At the TM level, Ga4Sc2Ca4O13 in No. 121 (remark: doubtful: the cell isn't fully relaxed) shows a mixing energy relative to Ca4Sc6O13 and Ca4Ga6O13 in the I-43m structure of 4.488 meV atom⁻¹.